At the HSE06 on r2SCAN geometries level, an O atom (neighbours Ga at 1.87 Å (which has 4 O), Zn at 2.02 Å (3 O), Zn at 2.10 Å (4 O), Ga at 2.31 Å (4 O); 2.75 Å from the defect) at an O vacancy holding one H (charge 0; as H on metal; the missing O was bonded to 2 Ga and 1 Zn; nearest metals Zn at 1.7 Å, Ga at 1.8 Å, Ga at 2.2 Å, Zn at 3.8 Å and Zn at 3.8 Å) in amorphous gallium zinc oxide with an atomic Ga:Zn ratio of 2:1 (remark: not checked against measurements; a learned potential made the glass; the structure isn't a minimum in HSE06; it may ionize in a larger cell; this form is never the stable one in HSE06) shows an isotropic component of the ¹⁷O hyperfine tensor of -118 MHz, a smallest-magnitude ¹⁷O A-tensor principal component of -109 MHz, a ¹⁷O hyperfine principal value (intermediate in magnitude) of -109 MHz and a ¹⁷O HFC tensor principal value of greatest magnitude of -136 MHz.

According to DFT (r2SCAN), an O atom (neighbours Ga at 1.87 Å (which has 4 O), In at 2.10 Å (4 O), In at 2.25 Å (6 O); 3.1 Å from the defect) at an O vacancy with one H 3.3 Å away (charge 0; as H on metal; the missing O was bonded to 2 In, 1 Ga and 1 Zn; the metals nearest to the vacant site are In at 1.9 Å, In at 2.0 Å, In at 2.6 Å, In at 2.8 Å and Ga at 3.4 Å) in amorphous oxide with a metal composition of In:Ga:Zn = 2:3:1 (remark: not checked against measurements; a learned potential made the glass; this form is never the stable one in HSE06) has an isotropic component of the ¹⁷O hyperfine tensor of -74.0 MHz, a smallest-magnitude ¹⁷O A-tensor principal component of -58.0 MHz, a ¹⁷O hyperfine principal value (intermediate in magnitude) of -58.0 MHz and a ¹⁷O HFC tensor principal value of greatest magnitude of -107 MHz.

At the LAK on r2SCAN geometries level, an O atom (neighbours Zn at 2.03 Å (which has 4 O), In at 2.07 Å (5 O), In at 2.12 Å (5 O), In at 2.42 Å (4 O); 4.47 Å from the defect) at an O vacancy holding one H (charge 0; as H on metal; the missing O was bonded to 1 In, 1 Ga and 1 Zn; nearest metals Ga at 1.7 Å, Zn at 2.2 Å, In at 2.6 Å, Zn at 3.1 Å and Zn at 3.5 Å) in low-density a-InGaZnO₄ model with ρ = 5.53 g·cm⁻³ (remark: not checked against measurements; a learned potential made the glass; this form is never the stable one in HSE06) shows an isotropic component of the ¹⁷O hyperfine tensor of -96.0 MHz, a smallest-magnitude ¹⁷O A-tensor principal component of -85.0 MHz, a ¹⁷O hyperfine principal value (intermediate in magnitude) of -85.0 MHz and a ¹⁷O HFC tensor principal value of greatest magnitude of -118 MHz.

At the DFT (r2SCAN) level, an O atom (neighbours Ga at 1.84 Å (which has 3 O), Ga at 1.84 Å (4 O), Ga at 1.92 Å (5 O); 3.07 Å from the defect) at an O vacancy (charge +1; the missing O was bonded to 2 Ga and 1 Zn; nearest metals Ga at 1.6 Å, Ga at 2.0 Å, Zn at 2.4 Å, Zn at 3.1 Å and Zn at 3.2 Å) in amorphous gallium zinc oxide with an atomic Ga:Zn ratio of 1:1 (remark: not checked against measurements; a learned potential made the glass; this form is never the stable one in HSE06) shows an isotropic component of the ¹⁷O hyperfine tensor of -45.8 MHz, a smallest-magnitude ¹⁷O A-tensor principal component of -33.2 MHz, a ¹⁷O hyperfine principal value (intermediate in magnitude) of -33.9 MHz and a ¹⁷O HFC tensor principal value of greatest magnitude of -70.3 MHz.